DFT results

When the reaction C2H2* → 2 CH* on Al/Cu-terminated θ-CuAl2(101) is calculated with harmonic transition-state theory on RPBE//rev-vdW-DF2 (remark: the saddle has no imaginary mode on a rigid slab), the log10 of the forward rate constant in s⁻¹ at 200 °C is -4.8, the log10 of the forward rate constant in s⁻¹ at 300 °C is -1.7, the log10 of the forward rate constant in s⁻¹ at 400 °C is 0.6, the common logarithm of the rate constant of the back reaction in s⁻¹ per site, at 300 °C and unit coverages is 6.7 and the log10 of the reaction probability per gas-surface collision at 300 °C is -6.4.

We ran PBEsol on r2SCAN+rVV10 geometries on the IrO2/o-Hf0.5Zr0.5O2/IrO2 stack in short circuit ((001)-oriented Pca2_1 film, O-terminated (100) electrodes) (8 cation planes thick, ordered alloy, rutile IrO2 strained to fit the film, abrupt single-domain model, polarization counted from cubic fluorite, with 1/2 N added for each outermost cation at its top interface) (remark: not checked against measurements; an electrode reconstructed; such voltages were far off in lab checks, mostly with the wrong sign) and found that its built-in potential Vbi (n-type Schottky barrier at the top electrode minus that at the bottom, at D = 0) is 0.38 V.

When a La-on-Zr substitution adjacent to a Sc-on-Hf substitution in HZO (Pc, monoclinic) (polar orthorhombic phase, Hf and Zr in alternate (001) planes, charge 0, atom: Sc with 7 O at 2.01 to 2.31 Å, part of the defect) is calculated with r2SCAN meta-GGA, the Sc Bader charge q (ground state) is 2.09 e.

We ran ωB97X-D3(BJ) on the abstraction reaction HfF4 + GeH3 → HfF3 + GeH3F in the gas phase and found that its Hirshfeld atomic charge of hafnium in product 1 is 0.85 e, its Ge-F bond length in the second product (bond formed by the reaction) is 1.75 Å, its BO_Mayer(Ge–F) of the new bond in product 2 is 0.92 and its Hirshfeld (stockholder) charge on the second product's Ge atom is 0.41 e.